Simulation summary

With HSE06, we obtain for CaGeN2 [No. 166] a theoretical band gap E_g of 3.1 eV.